Computed values

- MgCd4Se5 in I-4: r²SCAN bulk modulus K 52 GPa
- Hg6S2SeTe3 in P3m1: Stillinger-Weber (force field) bulk modulus K 49 GPa
- MnCo2Fe9 in P4/mmm: PET-OMat-S (machine-learned potential) bulk modulus K 36 GPa
- HfPd2O6 in P-31m: PBEsol bulk modulus K 219 GPa
- Ti3Ga5 in Pmmm: SevenNet-l3i5 (machine-learned potential) bulk modulus K 103 GPa
- EuNiPb3 in I4mm: PET-OMat-S (machine-learned potential) bulk modulus K 48 GPa
- Ag4In4S6TeSe in P1: PET-MAD-S 1.6 (machine-learned potential) bulk modulus K 42 GPa
- SnPtS2Te2 in Imm2: PET-OMAD-S (machine-learned potential) bulk modulus K 33 GPa
- La2ScO2 in I4/mmm: MACE-MPA-0 (machine-learned potential) (remark: doubtful: it relaxed to a cell whose proportions differ from the given one's by over 8%) bulk modulus K 36 GPa
- CaLaIn4 in F-43m: HSE06 bulk modulus K 50 GPa
- IrTaO4 in P2/c: SevenNet-l3i5 (machine-learned potential) bulk modulus K 246 GPa
- CaSnZn2O4 in Pmm2: MACE-MPA-0 (machine-learned potential) bulk modulus K 58 GPa